DFT results

DFT (LDA) gives a (100)-oriented surface of AlInO3 (C2/m, monoclinic) (6.4 Å thick) (remark: doubtful: it includes the strain energy of another functional's geometry) a surface energy per unit area of 0.72 J/m^2.

SCAN predicts that C15 Co2Ta (Fd-3m, cubic) has a density of states within about 0.4 eV of the Fermi energy of 0.917 states/eV per atom, a spin polarization around the Fermi energy of 18.22 % and a maximum local spin moment of 1.379 μ_B.

RPBE predicts that a (010)-oriented surface of ZrCs2PAs (Immm, orthorhombic) (10.7 Å thick) has a density of states within about 0.2 eV of the Fermi energy of 0.908 states/eV per atom.

DFT-r2SCAN gives Te_{Br} in KBr (Pm-3m, cubic) (1/16 substitution) a cell parameter a of 4.001 Å, an average nearest-neighbor distance at the 8-coordinate dopant site of 3.553 Å and a relative variation of the volume per atom of 1.987 %.

PET-OMat-S (machine-learned potential) gives GaAlP2 (I-42d) a mean atomic volume of 20.9 A^3/atom.

HSE06@PBE predicts that the (10-10) surface of GaAl5N6 (P31m) (4.7 Å film) has an electron affinity χ of 3.10 eV.

SevenNet-0+D3(BJ) (machine-learned potential) predicts that Zn_{Ga} (site 1 of 2) in BiGa2Se4 (P4/nnc, tetragonal) (1/8 substitution) has a substitution energy E_sub of 0.46 eV.

DFT-PBEsol gives a (010)-oriented surface of ordered Ga0.5Al0.5As (Cm, monoclinic) (10.1 Å thick) an average nearest-neighbor distance ⟨d_NN⟩ of 2.447 Å, a film thickness t from the outermost nuclear positions of 8.532 Å and a closest atom–atom distance of 2.425 Å.